Calculated properties

Ag3AuAs4O12 (C2) by DFT-PBE (remark: doubtful) → directional harmonic mean hole mass ⟨1/mh*⟩⁻¹ 5.291 m0
CdAl2O4 (Cmcm) by DFT-PBEsol → directional harmonic mean hole mass ⟨1/mh*⟩⁻¹ 1.465 m0
zircon lutetium orthovanadate by DFT (r2SCAN) (remark: doubtful) → directional harmonic mean hole mass ⟨1/mh*⟩⁻¹ 6.673 m0
gallium telluride (R3m, No. 160), 2D sheet, 1 ML by PBE+D3(BJ) → directional harmonic mean hole mass ⟨1/mh*⟩⁻¹ 2.168 m0